Calculated properties

PBEsol predicts that ZrPt2NiSi4 (zirconium platinum nickel silicide) (Pm) (-1.2% axial strain in the [001] direction) has a volume of 15.2 Å³ per atom. PET-MAD-S 1.6 (machine-learned potential) gives intermetallic Mo6AlSn (Pm-3) a lowest optical phonon at the zone centre (negative if imaginary) of 135.0 cm⁻¹. PET-OMat-S (machine-learned potential) gives TiSiGe (C2/m) (+2.4% (001) biaxial strain, out-of-plane dimension fixed) an energy relative to the unstrained cell of 12.40 meV/atom and a mean in-plane stress, positive in tension of 5.133 GPa. HSE06 gives CdSiCS (P3m1) (uniaxial [0001] strain of -1.5%, laterally clamped) a calculated band gap of 1.69 eV. PBEsol gives HfTi3AlN3 (hafnium titanium aluminum nitride) (P-6m2) (-1% axial strain in the [11-20] direction) a density of states within about 0.4 eV of the Fermi level of 0.277 states/eV per atom, an energy relative to the unstrained cell of 1.334 meV/atom and a uniaxial stress, positive in tension of -3.594 GPa. MACE-MPA-0 (machine-learned potential) predicts that RuMoN2 (ruthenium molybdenum nitride) (P4/mmm) has a formation energy of 0.31 eV per atom. EAM (force field) gives intermetallic Fe7Co5Ni2 (P2/m) ((001) biaxial strain, ε = +2%) an energy relative to the unstrained cell of 4.868 meV/atom and a mean in-plane stress, positive in tension of 3.462 GPa. PBE predicts that Mg2SSe (P-4m2) (-1% biaxial strain in the (001) plane) has a calculated smallest direct gap of 2.524 eV. PET-OMAD-S+D3(BJ) (machine-learned potential) gives B2Al2P3As (Amm2) a bulk modulus of 111 GPa. PBE gives Ge3Si (P3m1) (-4.5% (0001) biaxial strain, out-of-plane dimension fixed) (remark: doubtful: the gap is so narrow that the bands may be crossed or inverted) a calculated band gap of 0.03 eV. MACE-MPA-0 (machine-learned potential) gives K5F3Cl2 (R-3m) (at 3 gigapascals) a volume of 22.1 Å³ per atom. SevenNet-0 (machine-learned potential) predicts that TiO2(B) (C2/m) (-1% biaxial strain in the (001) plane) has an energy relative to the unstrained cell of 2.329 meV/atom and a mean in-plane stress, positive in tension of -3.104 GPa.